Computed values

## [Hf(SO4)2(H2O)4](aq), dodecahedral, singlet, ligand bound by 4 sulfuryl O; ligand, in any protonation state: sulfate
B3LYP-D4/C-PCM with no outer waters results
shortest bond length from Hf to the ligand's sulfuryl O: 2.167 Å
longest bond length from Hf to the ligand's sulfuryl O: 2.212 Å
distance from Hf to the nearest coordinated water oxygen: 2.208 Å
length of the longest hafnium–water bond: 2.274 Å